DFT results

Task: estimate the DFT (PBEsol) result for Al₄ZnTi₅ (P4/mmm).
Answer: E_form -0.4 eV atom⁻¹

Task: estimate the HSE06 hybrid DFT result for La2RhGe (Amm2).
Answer: E_form -0.9 eV atom⁻¹

Task: estimate the r2SCAN+rVV10 result for ReZrS₂Te₂ (P3m1).
Answer: E_form -0.7 eV atom⁻¹

Q: What does PET-OMAD-S (machine-learned potential) give for Al₄GaAs₂N₃ (C2)?
A: The E_form is -0.7 eV atom⁻¹.

Q: What does N12 give for BiZrLi (P4/nmm)?
A: The E_form is -0.3 eV atom⁻¹.

Task: estimate the HSE06 hybrid DFT result for In₂GaAlP₃Bi (Cm).
Answer: E_form -0.3 eV atom⁻¹

Q: What does r2SCAN meta-GGA give for VTi₃CN₃ (P4mm)?
A: The E_form is -1.6 eV atom⁻¹.

Q: What does DFT (PBEsol) give for AuScY (I4mm)?
A: The E_form is -0.5 eV atom⁻¹.

Task: estimate the DFT (PBEsol) result for Cu₃InPd₂ (P4/mmm).
Answer: E_form -0.1 eV atom⁻¹

Q: What does r2SCAN meta-GGA give for GaIn₂Ru₆Hf₃ (Immm)?
A: The E_form is -0.5 eV atom⁻¹.

Task: estimate the HSE06 hybrid DFT result for RuCuAg₂ (P4mm).
Answer: E_form 0.4 eV atom⁻¹

Task: estimate the MACE-MPA-0 (machine-learned potential) result for CoZr₂Si₂ (Immm).
Answer: E_form -0.9 eV atom⁻¹